{"compound": "Ca2Ag3GaGe4", "space_group": "No. 115", "method": "r2SCAN", "computed band gap [eV]": 0.00}
{"compound": "Ba3CeFe2O8", "space_group": "No. 164", "method": "HSE06", "computed band gap [eV]": 3.48}
{"compound": "Tb2ZrS5", "space_group": "Pnma", "method": "HSE06", "remark": "4f levels left out", "computed band gap [eV]": 1.97}
{"compound": "SrPd4P6", "space_group": "No. 15", "method": "HSE06", "computed band gap [eV]": 0.33}
{"compound": "Cs2PtF5", "space_group": "P4/mmm", "method": "HSE06", "computed band gap [eV]": 2.60}
{"compound": "Ca2SiS8O28", "space_group": "P21/c", "method": "HSE06", "computed band gap [eV]": 7.29}
{"compound": "ordered Ta0.5Nb1.5S3", "space_group": "No. 182", "method": "HSE06", "computed band gap [eV]": 0.64}
{"compound": "Am3CmV4O16", "space_group": "No. 21", "method": "HSE06", "computed band gap [eV]": 3.09}